monoclinic Y$_{4}$Al$_{2}$O$_{9}$ was studied in G0W0@r2SCAN (with r2SCAN's spin-orbit coupling added), where its calculated least direct gap by G0W0 with spin-orbit coupling equals 6.86 eV and its calculated excess of the least direct gap over the band gap by G0W0 with spin-orbit coupling equals 0.02 eV.

Within HSE, Rb2Sr3I8 (C2/m) is found to have a calculated band gap of 4.96 eV.

WRu$_{5}$Si$_{4}$ (R$\bar{3}$m) (double counting: fixed, bands: pbesol, kelvin: 600) was studied in PBEsol+DMFT at 600 K with a fixed double counting, where its magnetic ions' share of the states at the poorer edge of the gap by DMFT, taken as 0 if there is no gap or a wide band sets it equals 0.00 %.

NaLaRuH$_{6}$ (F$\bar{4}$3m) was studied in r²SCAN, where its energy to give off H2 equals 1.60 eV per molecule and its mass that the first step gives off as H2 equals 1.50 %.